PBEsol on HSE06 geometries run on hexagonal La₂O₃, complex formed by silicon incorporated on the lanthanum sublattice and strontium incorporated on the lanthanum sublattice, charge +1, spin 1/2, about C1 symmetry, nucleus: La with 7 O at 2.34 to 2.77 Å, 2.77 Å from the atom with the most spin (remark: a lower, rearranged state exists; the isotropic part lacks core polarization) finished: isotropic ¹³⁹La hyperfine coupling a = -10.6 MHz, axial ¹³⁹La hyperfine coupling b (A∥ = a + 2b) = -0.76 MHz
DD-PBE0 on HSE06 geometries run on monoclinic HfO₂ [P2₁/c], complex formed by lanthanum incorporated on the hafnium sublattice and scandium incorporated on the hafnium sublattice, charge -1, spin 1/2, about C1 symmetry, nucleus: La with 7 O at 2.23 to 2.47 Å, part of the defect, 2.35 Å from the atom with the most spin (remark: this charge is never the stable one; the isotropic part lacks core polarization) finished: isotropic ¹³⁹La hyperfine coupling a = 144 MHz, axial ¹³⁹La hyperfine coupling b (A∥ = a + 2b) = 38.4 MHz
DD-PBE0 on HSE06 geometries run on ordered Hf₀.₅Zr₀.₅O₂ [Pc], complex formed by gallium incorporated on the hafnium sublattice and lanthanum incorporated on the zirconium sublattice, polar orthorhombic phase, Hf and Zr in alternate (001) planes, charge -1, spin 1/2, about C1 symmetry, nucleus: La with 8 O at 2.32 to 2.78 Å, part of the defect, 4.43 Å from the atom with the most spin (remark: this charge is never the stable one; the isotropic part lacks core polarization) finished: isotropic ¹³⁹La hyperfine coupling a = 58.0 MHz, axial ¹³⁹La hyperfine coupling b (A∥ = a + 2b) = 23.3 MHz
HSE run on monoclinic ZrO2 [P21/c], La on Zr's site next to N on O's site, charge +1, spin 1/2, on the O site with 3 Zr at a mean 2.09 Å, about C1 symmetry, nucleus: La with 6 O at 2.24 to 2.44 Å and 1 N at 2.94 Å, part of the defect, 2.94 Å from the atom with the most spin (remark: the isotropic part lacks core polarization) finished: isotropic ¹³⁹La hyperfine coupling a = -1.81 MHz, axial ¹³⁹La hyperfine coupling b (A∥ = a + 2b) = 1.11 MHz